Si(100)-(2×1), with one H on each dimer atom, gain peak (mostly the symmetric C-H stretch of CH3 bonded to Si) in the infrared difference spectrum (after less before, reacting groups only, field normal to the surface, 20 cm-1 line width) of the step Si-H* + SiMe3Cl → Si-SiMe3* + HCl, 1.2 nm² cell / r2SCAN+rVV10 (remark: not checked against measurements; this method's intensities are noisy on Si and Ge, and weak ones by twofold or more; the product may have lower forms) / height-matched single-line IR intensity gained per simulation cell 8.8 km/mol
OH-terminated α-cristobalite SiO$_2$(101) with 4.9 single Si-OH groups per nm², gain peak (mostly the O-H stretch of hydrogen-bonded OH bonded to Si) in the infrared difference spectrum (after less before, reacting groups only, field normal to the surface, 20 cm-1 line width) of the step Hf-O-H* + ZrCl4 → Hf-O-ZrCl3* + HCl (earlier: HfCl4 binds at O-H and loses Cl as HCl, then H2O replaces the grafted group's Cl with OH, releasing HCl (three times)), supercell cross-section 1.6 nm² / r2SCAN+rVV10 (remark: not checked against measurements; the product may have lower forms) / height-matched single-line IR intensity gained per simulation cell 140 km/mol